{"compound": "monoclinic La2Ru2Al3", "space_group": "#12", "method": "r2SCAN", "resistivity × MFP, worst axis [×10⁻¹⁶ Ω m²]": 28.7}
{"compound": "monoclinic La3Pd4Ga7", "space_group": "#12", "method": "r2SCAN", "resistivity × MFP, worst axis [×10⁻¹⁶ Ω m²]": 38.0}